Within r²SCAN, Hf₂Ni₂Si₃ in Cmcm is found to have a Ni–Si nearest-neighbor distance of 2.23 angstrom and a Hf–Si nearest-neighbor distance of 2.70 angstrom.